DFT results

r2SCAN+rVV10 run on C18H10FeN6Ni (Pnnm, no. 58) finished: nearest-neighbour C–H distance = 1.07 Å, nearest-neighbour C–N distance = 1.16 Å, C–C nearest-neighbor distance = 1.21 Å, nearest-neighbour Ni–C distance = 1.83 Å, nearest-neighbour Fe–N distance = 1.89 Å
DFT-r2SCAN run on NpMgNa2S4 (P2/m, no. 10) finished: nearest-neighbour Mg–S distance = 2.65 Å, nearest-neighbour Np–S distance = 2.65 Å, nearest-neighbour Na–S distance = 2.87 Å
DFT-r2SCAN run on Cd3Zr5 (P4/mmm, no. 123) finished: nearest-neighbour Zr–Cd distance = 3.12 Å, Cd–Cd nearest-neighbor distance = 3.13 Å, Zr–Zr nearest-neighbor distance = 3.13 Å
DFT-r2SCAN run on K6O5AsCl (F-43m, no. 216) finished: nearest-neighbour As–O distance = 1.70 Å, nearest-neighbour K–O distance = 2.54 Å, nearest-neighbour K–Cl distance = 3.78 Å
DFT-r2SCAN run on CsSO3F (P21/c, no. 14) finished: nearest-neighbour S–O distance = 1.44 Å, nearest-neighbour S–F distance = 1.62 Å, nearest-neighbour Cs–O distance = 3.13 Å
DFT-r2SCAN run on CuCaSi (P63/mmc, no. 194) finished: nearest-neighbour Cu–Si distance = 2.32 Å, nearest-neighbour Ca–Cu distance = 3.17 Å
DFT-r2SCAN run on Ag6SeS2 (C2/m, no. 12) finished: nearest-neighbour Ag–S distance = 2.46 Å, nearest-neighbour Ag–Se distance = 2.55 Å
r2SCAN+U run on CrP4O11 (P-1) finished: nearest-neighbour P–O distance = 1.45 Å, nearest-neighbour Cr–O distance = 2.02 Å
r2SCAN+rVV10 run on Ag5Ge2Te7 (C2) finished: nearest-neighbour Ge–Te distance = 2.59 Å, nearest-neighbour Ag–Te distance = 2.72 Å
r2SCAN+U run on CaCuAsO5H (P212121, no. 19) finished: nearest-neighbour H–O distance = 0.98 Å, nearest-neighbour As–O distance = 1.69 Å, nearest-neighbour Cu–O distance = 1.89 Å, nearest-neighbour Ca–O distance = 2.37 Å
DFT-r2SCAN run on MoGd2Ra3O9 (P-3m1, no. 164) finished: nearest-neighbour Mo–O distance = 1.93 Å, nearest-neighbour Gd–O distance = 2.19 Å, nearest-neighbour Ra–O distance = 3.00 Å
r2SCAN+U+rVV10 run on CrKRb2Br6 (P21/c, no. 14) finished: nearest-neighbour Cr–Br distance = 2.52 Å, nearest-neighbour K–Br distance = 3.12 Å, nearest-neighbour Rb–Br distance = 3.39 Å
DFT-r2SCAN run on Ta3B2As (P63/mmc, no. 194) finished: nearest-neighbour Ta–B distance = 2.25 Å, nearest-neighbour Ta–As distance = 2.65 Å
DFT-r2SCAN run on Sn8MgSr2 (P4/mmm, no. 123) finished: nearest-neighbour Mg–Sn distance = 2.95 Å, Sn–Sn nearest-neighbor distance = 3.27 Å, nearest-neighbour Sr–Sn distance = 3.41 Å
DFT-r2SCAN run on Al2Mn2V3 (R-3m, no. 166) finished: nearest-neighbour V–Mn distance = 2.49 Å, nearest-neighbour Mn–Al distance = 2.57 Å
DFT-r2SCAN run on PuCuAgS3 (P-1, no. 2) finished: nearest-neighbour Cu–S distance = 2.32 Å, nearest-neighbour Ag–S distance = 2.50 Å, nearest-neighbour Pu–S distance = 2.63 Å
DFT-r2SCAN run on HgPbK2O4 (P2/m, no. 10) finished: nearest-neighbour Pb–O distance = 2.18 Å, nearest-neighbour Hg–O distance = 2.37 Å, nearest-neighbour K–O distance = 2.64 Å
DFT-r2SCAN run on PtRh2Ni (I-4m2, no. 119) finished: nearest-neighbour Ni–Pt distance = 2.67 Å, nearest-neighbour Ni–Rh distance = 2.67 Å, Rh–Rh nearest-neighbor distance = 2.67 Å
DFT-r2SCAN run on NbMnRuIr (F-43m) finished: nearest-neighbour Mn–Ru distance = 2.69 Å, nearest-neighbour Nb–Ir distance = 2.69 Å, nearest-neighbour Nb–Ru distance = 2.69 Å
r2SCAN+rVV10 run on Hg3TiO2F6 (R-3m) finished: nearest-neighbour Ti–F distance = 1.87 Å, nearest-neighbour Hg–O distance = 2.08 Å
r2SCAN+rVV10 run on Th2AgLi3Te6 (C2/m, no. 12) finished: nearest-neighbour Li–Te distance = 3.02 Å, nearest-neighbour Ag–Te distance = 3.10 Å, nearest-neighbour Th–Te distance = 3.12 Å
DFT-r2SCAN run on Au6Sc2Y (C2/m, no. 12) finished: Au–Au nearest-neighbor distance = 2.87 Å, nearest-neighbour Y–Au distance = 2.90 Å, nearest-neighbour Sc–Au distance = 2.91 Å
DFT-r2SCAN run on Ca2MgPtAl3Ge2 (Amm2) finished: nearest-neighbour Pt–Al distance = 2.62 Å, nearest-neighbour Al–Ge distance = 2.64 Å, nearest-neighbour Mg–Pt distance = 2.72 Å, nearest-neighbour Ca–Ge distance = 2.97 Å
DFT-r2SCAN run on Al3Mn4Y2C3 (C2/c, no. 15) finished: nearest-neighbour Mn–C distance = 1.96 Å, nearest-neighbour Y–C distance = 2.41 Å, Al–Al nearest-neighbor distance = 2.68 Å
DFT-r2SCAN run on LaAuSi (Immm) finished: Si–Si nearest-neighbor distance = 2.38 Å, nearest-neighbour Au–Si distance = 2.49 Å, nearest-neighbour La–Au distance = 3.27 Å
r2SCAN+rVV10 run on HgGdKS3 (Cmcm, no. 63) finished: nearest-neighbour Hg–S distance = 2.46 Å, nearest-neighbour Gd–S distance = 2.80 Å, nearest-neighbour K–S distance = 3.18 Å
DFT-r2SCAN run on Ni7Si (Fm-3m) finished: Ni–Ni nearest-neighbor distance = 2.46 Å, nearest-neighbour Ni–Si distance = 2.46 Å
DFT-r2SCAN run on Pd5PtSb2 (Pbam) finished: Pd–Pd nearest-neighbor distance = 2.83 Å, nearest-neighbour Pt–Sb distance = 2.83 Å
DFT-r2SCAN run on AuFe2V2 (P4/mbm, no. 127) finished: nearest-neighbour V–Fe distance = 2.46 Å, nearest-neighbour Fe–Au distance = 2.72 Å
DFT-r2SCAN run on Ga2IrNiFe2Mn2 (P-4m2, no. 115) finished: nearest-neighbour Fe–Ga distance = 2.47 Å, nearest-neighbour Ni–Ga distance = 2.47 Å, nearest-neighbour Mn–Fe distance = 2.49 Å, nearest-neighbour Mn–Ir distance = 2.60 Å
DFT-r2SCAN run on Rh3Co2V3 (Pmmm, no. 47) finished: nearest-neighbour V–Rh distance = 2.56 Å, nearest-neighbour Co–Rh distance = 2.58 Å, nearest-neighbour V–Co distance = 2.60 Å
r2SCAN+rVV10 run on PdBiSb (P21/m) finished: nearest-neighbour Pd–Sb distance = 2.72 Å, nearest-neighbour Pd–Bi distance = 2.84 Å